DFT results

According to LDA, IrPt8 (I4/mmm) has an average DOS within approximately ±0.2 eV of the Fermi level of 1.780 states/eV per atom. According to MACE-MPA-0 (machine-learned potential), rhombohedral Sn₅STe₄ (R3̄m) has a volume of 31 Å³ per atom. At the MS-PBEl level, W3Mo3Ni2 (P4mm) (+3% shear strain between [001] and [110]) shows an average DOS within approximately ±0.2 eV of the Fermi level of 0.799 states/eV per atom. At the PBEsol level, orthorhombic NbCo₆Ti₅ (Cmmm) shows a total magnetic moment per atom of 0.4 μ_B/atom. At the rVV10 level, orthorhombic C₂H₆Cl₅SeTa (Cmc2₁) (at 1 GPa) (remark: doubtful) shows an electron effective mass of 3.72 m_0. At the LDA level, hexagonal Ga₂TeSe (P6₃mc) shows an elastic stiffness c33 of 36.96 GPa, an elastic stiffness c44 of 9.92 GPa, a Hill-averaged Poisson ratio of 0.250 and a harmonic mean of the directional hole effective masses of 0.234 m_0. At the HSE06 level, tetragonal NaLiRaSnSe₄ (I4̄) (-0.8% isotropic strain within the (001) plane) shows an a of 7.314 Å, a c lattice constant of 8.723 Å, a density of 4.915 g/cm3, a ⟨d_NN⟩ of 2.692 Å, a shortest Ra nearest-neighbour distance of 3.441 Å and a maximum distance from Ra to its first-shell neighbors of 3.566 Å. According to rev-vdW-DF2, trigonal TiW₂S₈ (P3̄m1) has a calculated direct band gap of 0.285 eV.